When CuFeF6 [R-3] is calculated with r2SCAN+U and HSE06, the band center of the strongest IR absorption is 525 cm^-1, the integrated molar absorption coefficient of the strongest IR band is 1563 km/mol, the total infrared intensity is 3483 km/mol and the highest polar LO phonon frequency is 655 cm^-1.